| Compound | Symmetry | Theory | Result |
|---|---|---|---|
| AlTa4C2 | Cmcm | r²SCAN | electrons per atom (filled shells, Ta 5d) 3.9; band centre from the Fermi level (filled shells, Ta 5d) -3.33 eV; electrons per atom (filled shells, Al 3p) 2.3; band centre from the Fermi level (filled shells, Al 3p) -3.34 eV; electrons per atom (filled shells, C 2p) 3.3; band centre from the Fermi level (filled shells, C 2p) -4.82 eV |
| ZnIr5Sc4 | P4/mmm | r²SCAN | mean Bader charge (Sc) 1.63 e; mean Bader charge (Ir) -1.41 e; mean Bader charge (Zn) 0.53 e |